Computed values

With rigid-ion Morse (force field), we obtain for O8Si2TiZr [I-4m2] an alloy formation enthalpy from the I41/amd parent compounds ZrSiO4 and TiSiO4 of 47.09 meV per atom.